{"formula": "an O vacancy near the interface of orthorhombic Hf0.5Zr0.5O2(100) on amorphous SiO2", "case": "4.5 Å into the orthorhombic Hf0.5Zr0.5O2 from interface 1, at a site bonded to 2 Hf + 1 Zr", "xc": "HSE", "remark": "one site in one model; this method missed its lab check", "transition level above valence band of orthorhombic Hf0.5Zr0.5O2 (+2/+1) [eV]": 3.99, "transition level below conduction band of orthorhombic Hf0.5Zr0.5O2 (+2/+1) [eV]": 1.57, "transition level above valence band of amorphous SiO2 (+2/+1) [eV]": 4.62, "transition level below conduction band of amorphous SiO2 (+2/+1) [eV]": 2.85, "transition level above valence band of orthorhombic Hf0.5Zr0.5O2 (+1/0) [eV]": 4.20, "transition level below conduction band of orthorhombic Hf0.5Zr0.5O2 (+1/0) [eV]": 1.37}